{"formula": "MgCdY6Si4", "sg": "P4/mmm", "xc": "DFT-PBEsol", "remark": "without LO-TO splitting", "highest zone-center phonon [cm⁻¹]": 232}
{"formula": "Zr3TiS8", "sg": "P-43m", "xc": "DFT (LDA)", "formation energy [eV per atom]": -1.5}
{"formula": "AuFeClBr3", "sg": "P1", "xc": "DFT-r2SCAN", "largest spin moment on one atom [μB]": 3.793}
{"formula": "GeSi3C3Sn", "sg": "P3m1", "case": "uniaxial [0001] strain of -2%", "xc": "DFT-r2SCAN", "lattice constant a [Å]": 3.392, "lattice constant c [Å]": 22.31, "density [g/cm³]": 4.655, "mean distance to the nearest neighbour [Å]": 1.980, "shortest distance from Sn to its first shell of neighbours [Å]": 2.110, "longest distance from Sn to its first shell of neighbours [Å]": 2.187}
{"formula": "BaHgCu2P2", "sg": "P-3m1", "xc": "WC", "density of states within about 0.2 eV of the Fermi level [states/eV per atom]": 0.263}
{"formula": "Pd2Se3", "sg": "R-3m", "xc": "r²SCAN+rVV10", "volume [Å³ per atom]": 20}
{"formula": "BaNa2GeSSe3", "sg": "Cm", "case": "(001)-plane biaxial strain: +1%", "xc": "GLLB-SC", "theoretical smallest direct gap [eV]": 3.333}
{"formula": "SnF4", "sg": "C2/c", "case": "P = 1 GPa", "xc": "r²SCAN+D3(BJ)", "electron effective mass [electron masses]": 0.51}